{"compound": "InGeTe3", "space_group": "R-3", "method": "r2SCAN+rVV10", "mean atoms-in-molecules (AIM) charge on In [e]": 0.89, "mean atoms-in-molecules (AIM) charge on Ge [e]": 0.33, "mean atoms-in-molecules (AIM) charge on Te [e]": -0.41}
{"compound": "Zr6MnSi2", "space_group": "P-62m", "method": "r2SCAN", "interband contribution to ε2 at 0.5 eV": 85, "interband contribution to ε2 at 0.75 eV": 56, "interband contribution to ε2 at 1 eV": 42, "interband contribution to ε2 at 1.25 eV": 35, "interband contribution to ε2 at 1.5 eV": 27, "interband contribution to ε2 at 2 eV": 20}
{"compound": "LiBaCeS3", "space_group": "Cmcm", "method": "r2SCAN+rVV10", "electron effective mass for density of states calculations [m0]": 0.60, "effective conduction band density of states (300 K) [cm^-3]": 1.2e+19, "splitting between the lowest CB and the next like-spin CB [eV]": 0.50, "hole density-of-states effective mass [m0]": 21, "effective density of states in the valence band at 300 K [cm^-3]": 2.4e+21, "spacing between the uppermost valence band and the next one of like spin [eV]": 2.03}
{"compound": "V4InC2S", "space_group": "P-6m2", "method": "r2SCAN", "Bader volume averaged over V sites [Å^3]": 9.1, "Bader volume averaged over In sites [Å^3]": 22.3, "Bader volume averaged over C sites [Å^3]": 11.3, "Bader volume averaged over S sites [Å^3]": 16.4}
{"compound": "Y2Pt4ZnSi3", "space_group": "P-4m2", "method": "r2SCAN", "enthalpy of formation [eV/atom]": -1.1}
{"compound": "Ce8Re13B12", "space_group": "R-3m", "method": "r2SCAN", "interband contribution to ε2 at 3 eV": 21, "interband contribution to ε2 at 5 eV": 13}
{"compound": "BaAlSn3", "space_group": "Cmcm", "method": "r2SCAN", "average interband ε₂ between 800 and 2500 nm": 22}
{"compound": "CsKAuP", "space_group": "P2_1/m", "method": "r2SCAN+rVV10 shifted to the HSE06 gap", "long-wavelength limit of the optical refractive index n∞": 2.60, "ε∞": 6.74, "n at 589 nm": 3.16, "static electronic birefringence": 0.496, "birefringence at a wavelength of 589 nm": 1.128, "photon energy at which the direct absorption coefficient reaches 1 μm⁻¹ [eV]": 1.68}
{"compound": "C8H4O6U", "space_group": "C2/c", "method": "r2SCAN+rVV10", "uranium electric field gradient (Vzz) [×10²¹ V/m²]": 101, "electric field gradient asymmetry η at the uranium nucleus": 0.31}
{"compound": "CaFe5Si3", "space_group": "Cmcm", "method": "r2SCAN", "calcium electric field gradient (Vzz) [×10²¹ V/m²]": 0.65, "electric field gradient asymmetry η at the calcium nucleus": 0.03, "absolute value of the nuclear quadrupole coupling constant of calcium [MHz]": 0.640, "highest ν_NQR(Ca) [MHz]": 0.137}
{"compound": "LiSr3Cd", "space_group": "Cmcm", "method": "r2SCAN", "interband contribution to ε2 at 0.5 eV": 58, "interband contribution to ε2 at 0.75 eV": 23, "interband contribution to ε2 at 1 eV": 15, "interband contribution to ε2 at 1.25 eV": 13, "interband contribution to ε2 at 1.5 eV": 10, "interband contribution to ε2 at 2 eV": 4.2}
{"compound": "Fr2RbNbTe4", "space_group": "I-42m", "method": "r2SCAN+rVV10", "n(Rb 4p) per atom summed over filled states": 6.0, "DOS-weighted average of E − E_VBM over occupied Rb 4p states [eV]": -10.97, "n(Nb 4d) per atom summed over filled states": 4.0, "DOS-weighted average of E − E_VBM over occupied Nb 4d states [eV]": -1.66, "n(Te 5s) per atom summed over filled states": 1.8, "DOS-weighted average of E − E_VBM over occupied Te 5s states [eV]": -9.74}
{"compound": "Ba2TiSe3S", "space_group": "Immm", "method": "r2SCAN+rVV10", "absolute value of the nuclear quadrupole coupling constant of titanium [MHz]": 10.1, "highest ν_NQR(Ti) [MHz]": 2.16, "sulfur electric field gradient (Vzz) [×10²¹ V/m²]": 2.67, "electric field gradient asymmetry η at the sulfur nucleus": 0.30, "absolute value of the nuclear quadrupole coupling constant of sulfur [MHz]": 4.47, "highest ν_NQR(S) [MHz]": 2.27}
{"compound": "C2H7N", "space_group": "P2_1/c", "method": "r2SCAN+rVV10 shifted to the HSE06 gap", "photon energy at which the direct absorption coefficient reaches 1 μm⁻¹ [eV]": 6.77, "computed energy difference ΔE (absorption onset minus band gap) [eV]": 0.01, "photon energy at which the direct absorption coefficient reaches 10 μm⁻¹ [eV]": 7.25, "589 nm absorption coefficient due to k-conserving transitions [per μm]": 0.00, "limiting efficiency of a 0.5-micrometre-thick solar cell based on the direct absorption spectrum [%]": 0.0}
{"compound": "La4ScS7", "space_group": "Cm", "method": "r2SCAN+rVV10", "nearest-neighbour Sc–S distance [angstrom]": 2.57, "nearest-neighbour La–S distance [angstrom]": 2.77}
{"compound": "YRhIr2B", "space_group": "P4/mmm", "method": "r2SCAN", "Fermi-level DOS projected onto Y 4d orbitals (per eV per Y atom)": 0.043, "Fermi-level DOS projected onto Rh 4d orbitals (per eV per Rh atom)": 1.05, "Fermi-level DOS projected onto Ir 5d orbitals (per eV per Ir atom)": 0.83, "Fermi-level DOS projected onto B 2p orbitals (per eV per B atom)": 0.023}